DFT results

RuAgO3 (ruthenium silver oxide) (Fd-3m), uniaxial strain ε = +0.5% along [111]; PET-OMAD-S (machine-learned potential); V/N: 12.4 Å3/atom
MgScGaSnN4 (Pm), +1.2% biaxial strain in the (100) plane; PBEsol; min. optical phonon freq. at Γ (imag. as negative): 100.7 cm^-1
Pt4GeSi (P-6m2), pressure: 2.5 GPa; PBEsol; unit-cell edge length a: 4.133 angstrom; cell parameter along the c axis: 5.985 angstrom; calculated density: 16.52 g/cm3; ⟨dNN⟩: 2.525 angstrom; average distance from the Pt site to the atoms in its nearest-neighbour shell: 2.761 angstrom
MnCoNi6 intermetallic (P4/mmm), uniaxial strain ε = -2% along [110]; MEAM (force field); strain energy per atom: 3.428 meV/atom; uniaxial tensile stress (negative in compression): -5.101 GPa